According to HSE, hexagonal Al2NP (space group P-6m2) (remark: doubtful: the step to a band edge, which was taken from another method's bands, may not hold here) has a calculated electronic band gap of 0.0 eV. According to r²SCAN, orthorhombic ordered Ga0.2Al0.8P (space group Imm2) ([010] axis strained uniaxially by -0.5%) (remark: doubtful) has a conduction-band effective mass of 0.33 m0. According to rev-vdW-DF2, hexagonal ordered W0.25Mo0.75S2 (space group P-6m2) has a formation energy per atom of -1.0 eV atom⁻¹. According to r2SCAN+rVV10, trigonal K2BaS2 (space group P-3m1) (uniaxial strain ∥ [11-20]: +1%, transverse dimensions constant) (remark: doubtful) has a hole eff. mass (directional harmonic avg.) of 2.567 m0. At the GGA-PBE level, rhombohedral aluminum carbide (+1.5% isotropic strain within the (0001) plane) shows a unit cell dimension a of 3.404 Å, a lattice constant c of 25.01 Å, a mass per unit volume of 2.857 g/cc, an avg. NN distance rNN of 1.985 Å, a shortest C–X distance (X in the first shell) of 1.927 Å and a longest C–X distance (X = first-shell neighbor) of 2.204 Å. Measurements on unstrained Al4C3 (D7_1, R-3m) find a = 3.32, c = 24.95 Å. Measurements on unstrained Al4C3 (hexagonal, R-3m) find a density of 2.95 g/cm³ (298 K). According to GGA-PBEsol, trigonal copper gallium diselenide (CuGaSe2) (space group P3m1) has a density of states within about 0.2 eV of the Fermi energy of 0.166 states/eV per atom and a ⟨vF⟩ of 2.480 10⁵ m/s. According to GGA-PBEsol, cubic Ti2CaBaO6 (space group Fm-3m) has a B0 of 185 GPa. According to GGA-PBE, a 2D form of ordered Hg0.5Zn0.5I2 has an electron affinity (EA) of 4.2 eV. According to PBE+D3(BJ), monoclinic Ti2ZrHfTe8 (space group P2/m) has a volume of 27 A^3/atom. At the HSE06@PBE level, tetragonal PdLi2H4 (space group I4/mmm) (+1.5% isotropic strain within the (001) plane) shows a calculated electronic band gap of 2.4 eV. At the r²SCAN level, tetragonal AgRbO (space group I4/mmm) shows a conduction-band effective mass of 0.57 m0. According to GGA-PBE, hexagonal ordered Si0.5Ge0.5 (space group P-6m2) (+1.6% isotropic strain within the (10-10) plane) has a lowest zone-center optical phonon frequency (negative if imaginary) of 53.74 cm⁻¹.